Simulation summary

formula & symmetry & functional & DOS near EF (about ±0.4 eV) [states/eV per atom] & maximum spin magnetic moment on a single atom [μB] & maximum magnitude of the site-projected orbital moment [μB] \\
\hline
Sc₂IrCrO₈ & Cmmm & PBEsol+U+SOC & 0.449 & 2.042 & 0.071 \\